Simulation summary

We ran r2SCAN+rVV10 on MnIrO4 [P2/m] (-1% biaxial strain in the (100) plane) (remark: doubtful) and found that its longest Mn bond length in the first coordination shell is 1.930 angstrom and its out-of-plane strain ε⊥ for the (100) orientation is 1.241 %. We ran GGA-PBEsol on Al₄PdNiMn₂ [No. 47] (+1.5% biaxial strain in the (001) plane) and found that its longest Mn bond length in the first coordination shell is 3.251 angstrom and its out-of-plane strain ε⊥ for the (001) orientation is -1.238 %.